Computed values

compound  space group  system  functional  remark  result
Ca3VN3  Cmcm  Cr substituting for V, 1 in 4  HSE06  -  lattice constant a 8.478 Å; lattice constant b 10.29 Å; lattice constant c 5.039 Å; mean distance from the doped site to its 3 nearest neighbours 1.783 Å; change in volume per atom -0.520 %
GdSi (gadolinium monosilicide)  Pnma  (010) surface plane, 7.7 Å thick layer  PBEsol  -  theoretical band gap 0.00 eV
orthorhombic magnesium germanium nitride  Pna21  Co_{Ge}, substituted fraction x = 1/8  LDA  -  net spin moment of the cell 5 μB; largest spin moment on one atom 2.837 μB
Hf3Ti2Se8Te2  Cm  -  r2SCAN+D3(BJ)  -  volume 25.3 Å³/atom
Au7Al5  C2/m  Si_{Al} (12-fold site), substituted fraction x = 1/15  MS-B86bl  doubtful: it includes the strain energy of another functional's geometry  substitution energy 1.22 eV
Y2V2O7  C2/m  S substituting for O (site 3 of 3), 1 in 21  r2SCAN0  -  theoretical gap between filled and empty levels 2.338 eV; net spin moment of the cell 6 μB; largest spin moment on one atom 1.462 μB
Zr6SnBi2  P31m  neutral V_{Zr} (11-fold site), 27-atom host supercell  LDA  -  density of states within about 0.4 eV of the Fermi level 0.650 states/eV per atom
Ir2AlInO8  P-1  -  r²SCAN  -  mean distance from Al to its 6 nearest neighbours 1.924 Å
W3MoS4Te4  Cm  -  r2SCAN+rVV10  -  mean electron effective mass 0.90 m_e
HfZr2TiN4  P3m1  -  HSE06  -  density of states within about 0.2 eV of the Fermi level 0.252 states/eV per atom
KNaPb2Br6  R3  Al_{Pb} (site 1 of 2), substituted fraction x = 1/6  optB88-vdW  doubtful: the moment doesn't fit the electron count, so bands are partly filled on this k-mesh  net spin moment of the cell 0.779 μB; largest spin moment on one atom 0.163 μB
Mg8Pd2Sn3  Cmmm  neutral V_{Mg} (7-fold site), 26-atom cell, chemical potentials of the pure elements  PBEsol  -  formation energy 1.26 eV